Simulation summary

| Crystal | Symmetry | experimental value | Functional | Result |
|---|---|---|---|---|
| scheelite-type SrMoO4 | - | - | r2SCANh | high-frequency dielectric constant ε∞ 3.34; min ω_opt(Γ) 98 cm-1; maximum zone-center phonon frequency with LO-TO splitting 936 cm-1 |
| Al3 Cr1 O6 | R3, #146 | - | HSE06, on the structure from r2SCAN | high-frequency dielectric constant ε∞ 3.54 |
| Sc2ZrO5 | Pnma | - | r²SCAN | high-frequency dielectric constant ε∞ 5.25; min ω_opt(Γ) -10 cm-1; maximum zone-center phonon frequency with LO-TO splitting 732 cm-1 |
| O9 Sr1 V4 | P4/n, #85 | - | HSE06, on the structure from r2SCAN | high-frequency dielectric constant ε∞ 3.51 |
| orthoenstatite-type MgGeO3 | - | - | HSE | high-frequency dielectric constant ε∞ 2.98; min ω_opt(Γ) 60 cm-1; maximum zone-center phonon frequency with LO-TO splitting 929 cm-1 |
| Ca2 O4 Sn1 | Pbam, #55 | - | HSE | high-frequency dielectric constant ε∞ 3.48; min ω_opt(Γ) 107 cm-1; maximum zone-center phonon frequency with LO-TO splitting 664 cm-1 |
| β-Li3PO4 | Pmn21, #31 | - | r²SCAN | high-frequency dielectric constant ε∞ 2.44; min ω_opt(Γ) 163 cm-1; maximum zone-center phonon frequency with LO-TO splitting 1141 cm-1; average frequency of the IR-active modes 458 cm-1 |
| As1 In1 S3 | Cmc21, #36 | - | HSEsol | high-frequency dielectric constant ε∞ 8.38; min ω_opt(Γ) 29 cm-1; maximum zone-center phonon frequency with LO-TO splitting 370 cm-1 |
| Cd4 Hg1 Te5 | I-4, #82 | - | r²SCAN | high-frequency dielectric constant ε∞ 8.48; min ω_opt(Γ) 31 cm-1; highest phonon frequency 159 cm-1 |
| Ba3Sr4O7 | R-3m | - | HSE | high-frequency dielectric constant ε∞ 3.53; min ω_opt(Γ) 39 cm-1; maximum zone-center phonon frequency with LO-TO splitting 447 cm-1 |
| Ca2 Dy1 O6 Ta1 | P21/c, #14 | - | r2SCANh | high-frequency dielectric constant ε∞ 3.91; min ω_opt(Γ) 73 cm-1; maximum zone-center phonon frequency with LO-TO splitting 804 cm-1 |
| CsI2F | P4/mmm | - | r²SCAN | high-frequency dielectric constant ε∞ 3.77 |
| Ag1 Bi3 O6 | P2/m, #10 | - | r2SCANh | high-frequency dielectric constant ε∞ 6.66; min ω_opt(Γ) 7 cm-1; maximum zone-center phonon frequency with LO-TO splitting 613 cm-1 |
| Cs1 F6 La1 Pb1 | I4mm, #107 | - | PBE0 | high-frequency dielectric constant ε∞ 2.45; min ω_opt(Γ) 45 cm-1; maximum zone-center phonon frequency with LO-TO splitting 376 cm-1 |
| Cu2 Rb1 Ta1 Te4 | Ama2, #40 | - | r²SCAN | high-frequency dielectric constant ε∞ 6.90 |
| pyrochlore Hg2Nb2O7 | - | - | r²SCAN | high-frequency dielectric constant ε∞ 6.90; min ω_opt(Γ) -109 cm-1; maximum zone-center phonon frequency with LO-TO splitting 872 cm-1 |
| post-perovskite CaPtO3 | - | - | PBE0 | high-frequency dielectric constant ε∞ 5.50; min ω_opt(Γ) 109 cm-1; maximum zone-center phonon frequency with LO-TO splitting 733 cm-1 |
| Al1 In2 P3 | I-4m2, #119 | - | r2SCANh | high-frequency dielectric constant ε∞ 8.30; min ω_opt(Γ) 69 cm-1; maximum zone-center phonon frequency with LO-TO splitting 440 cm-1 |
| CsGaS2-mC16 | C2/c, #15 | - | r²SCAN | high-frequency dielectric constant ε∞ 3.53; min ω_opt(Γ) 34 cm-1; maximum zone-center phonon frequency with LO-TO splitting 389 cm-1; average frequency of the IR-active modes 67 cm-1 |
| Mg1 Te2 Zn1 | P-4m2, #115 | - | HSEsol | high-frequency dielectric constant ε∞ 6.16; min ω_opt(Γ) 55 cm-1; maximum zone-center phonon frequency with LO-TO splitting 306 cm-1 |
| Ba1 F4 Mg1 | Cmc21, #36 | - | r²SCAN | high-frequency dielectric constant ε∞ 2.23; min ω_opt(Γ) 55 cm-1; maximum zone-center phonon frequency with LO-TO splitting 568 cm-1 |
| cubic perovskite LaAlO3 | - | LaAlO3 (phase not stated): electronic permittivity 4 | r2SCANh | high-frequency dielectric constant ε∞ 4.25; min ω_opt(Γ) 159 cm-1; maximum zone-center phonon frequency with LO-TO splitting 752 cm-1 |
| Al1 O6 Ta2 | P42/mnm, #136 | - | HSE | high-frequency dielectric constant ε∞ 5.84; min ω_opt(Γ) 88 cm-1; maximum zone-center phonon frequency with LO-TO splitting 856 cm-1 |
| Ag2 Be1 Ge1 O4 | I-4, #82 | - | HSE | high-frequency dielectric constant ε∞ 3.91; min ω_opt(Γ) 70 cm-1; maximum zone-center phonon frequency with LO-TO splitting 852 cm-1 |